{"formula": "Ta-Cr-Ru compound Ta3CrRu4", "sg": "Im-3m", "case": "fixed V3CrRu4 cell", "xc": "GGA-PBEsol", "calculated VBM–CBM gap [eV]": 0.00}
{"formula": "Pt-Ag-Zn compound Pt2AgZn", "sg": "P4/mmm", "xc": "r2SCAN+D3(BJ)-ATM", "E_f [eV atom⁻¹]": -0.33}